Calculated properties

ωB97M-V/SMD//B3LYP-D4 with no outer waters run on [Ge(C₂H₄O₂)(OH)₄]2- in aqueous media, octahedral, singlet, ligand bound by 2 alcohol O; ligand, in any protonation state: ethylene glycol finished: lowest Wiberg bond order from Ge to the ligand's alcohol O = 0.51, highest Wiberg bond order from Ge to the ligand's alcohol O = 0.52, smallest Ge–O(hydroxide) Wiberg bond index (WBI) = 0.54, WBI_max(Ge–OH) = 0.56